DFT results

tetragonal VLaS₄ (space group I4₁/a, no. 88) by HSE06 -> E_f -1.34 eV atom⁻¹
trigonal U₂N₂Se (space group P3̄m1, no. 164) by r²SCAN-L -> magnetic moment per atom 0.80 Bohr magnetons per atom
monoclinic C₈H₈I₄ (space group P2₁/c, no. 14), +3% uniaxial strain along [010] by r²SCAN+D3(BJ) -> first-shell I bond distance (max.) 2.113 Å
cubic Al₃Fe₅ (space group Im3̄m, no. 229), +2% biaxial strain in the (001) plane, other dimensions held by PBEsol+SOC -> N(E) within ~0.2 eV of E_F 1.072 states/eV per atom, maximum site-projected spin moment 2.198 μ_B, largest single-atom μ_orb (magnitude) 0.049 μ_B
orthorhombic LaBaNS (space group Pca2₁, no. 29) by MACE-MPA-0 (machine-learned potential) -> E_f -1.65 eV atom⁻¹
tetragonal Ga₂ZnCo₉ (space group P4/mmm, no. 123), -3% biaxial strain in the (001) plane by CHGNet 0.3.0 (machine-learned potential) -> V/N 11.3 Å³/atom
orthorhombic BiYO₂Se (space group Cmcm, no. 63) by M06-SX -> theoretical bandgap 2.53 eV
orthorhombic Sc₆AsS₄ (space group Cmcm, no. 63) by PBEsol -> V/N 17.9 Å³/atom
tetragonal Mo₅TaTi₂ (space group P4₂/mmc, no. 131) by MACE-MPA-0 (machine-learned potential) -> G_H 60.49 GPa, Hill Young's modulus E_H 165.8 GPa, highest Γ-point phonon frequency of the simulation cell 251.5 cm-1, total energy with respect to the I4/mmm-ordered phase 1.058 meV atom⁻¹, Poisson's ratio (Voigt–Reuss–Hill average) 0.370, speed of sound (longitudinal, polycrystalline) 5.494 km s⁻¹
tetradymite-type Bi₂Te₂Se (space group R3̄m, no. 166), +4.5% uniaxial strain along [11-20] by PET-MAD-S 1.6+D3(BJ) (machine-learned potential) -> V/N 32.9 Å³/atom
monoclinic C₂₆H₂₈N₄O₂ (space group P2₁/c, no. 14), at 0.5 GPa by HSE06+D3(BJ) (remark: doubtful: the cell isn't fully relaxed; without LO-TO splitting) -> highest Γ-point phonon frequency 3281 cm-1
orthorhombic MoSrO₃, -0.75% uniaxial strain along [001] by PBEsol -> first-shell Mo bond distance (max.) 1.978 Å, avg. transverse strain ε_T 0.265 %
hexagonal PtCoSi (space group P6₃/mmc, no. 194) by optB88-vdW -> N(E) within ~0.2 eV of E_F 0.571 states/eV per atom
TiTa2Ge2 (space group P4/mbm) by PET-OMAD-S (machine-learned potential) -> G_H 96.07 GPa, Hill Young's modulus E_H 242.9 GPa, c11 282.4 GPa, c12 108.0 GPa, c13 122.1 GPa, c33 277.4 GPa
monoclinic In₅AgAuPd₅ (space group Cm, no. 8), on the lattice of Ni5AuAgIn5 by PBEsol -> N(E) within ~0.4 eV of E_F 0.328 states/eV per atom
orthorhombic SnInIrCa (space group Cmc2₁, no. 36), at 2 GPa by HSE06 -> N(E) within ~0.2 eV of E_F 0.376 states/eV per atom